Calculated properties

Calculations on a neutral W-site vacancy in orthorhombic NbWMoCo5 in Amm2, No. 38 (32-atom cell) with DFT-PBEsol yield a density of states within about 0.4 eV of the Fermi level of 1.164 states/eV per atom, a spin polarisation near the Fermi level of -1.70 %, a net spin moment of the cell of 0.517 μB and a largest spin moment on one atom of 0.728 μB.